With SevenNet-l3i5 (machine-learned potential), we obtain for Pd2Si [P4/nmm] an elastic modulus C44 of 11.59 GPa, a Poisson's ratio (Hill) of 0.424, a polycrystalline P-wave velocity of 4.926 km/s, a polycrystalline shear wave velocity of 1.784 km/s and an elastic Debye temperature θD of 245.3 K. When Pd2Si (P-62m) is measured, the Debye temperature is 337 K (calorimetric, low-temperature specific heat).

Calculations on a (100)-oriented TiAg4 surface [I4/m] (16.1-Å-thick slab) with GGA-PBEsol yield a theoretical band gap of 0.00 eV.

Calculations on a neutral Si monovacancy (site 6 of 7) in GeSi15 [R3] (32-site supercell) with v2-sregTM yield an average DOS within approximately ±0.4 eV of the Fermi level of 0.178 states/eV per atom.

With r2SCAN+SOC, we obtain for a Ge dopant on an Al site in MoAl [Fd-3m] (1 out of 16) a substitution energy E_sub of 1.23 eV.

Calculations on a (010)-oriented VMoAs4 surface [Cm] (6.5-Å-thick slab) with r2SCAN meta-GGA yield an average DOS within approximately ±0.2 eV of the Fermi level of 0.377 states/eV per atom.

Calculations on a neutral Mg monovacancy (site 1 of 2) in Mg2GeO4 [R-3] (42-site supercell) with BEEF-vdW yield a net spin magnetization integrated over the cell of 2 μB and a highest spin moment of any atom of 0.496 μB.

Calculations on a Rh dopant on a Sn site in orthorhombic SnS [Pnma] (1 out of 16) with r2SCAN+rVV10 yield a net spin magnetization integrated over the cell of 1 μB and a highest spin moment of any atom of 0.512 μB.

With BLYP, we obtain for a neutral Ti monovacancy (8-fold site) in Ti3Co5B2 [P4/mbm] (40-site supercell) an average DOS within approximately ±0.4 eV of the Fermi level of 0.651 states/eV per atom.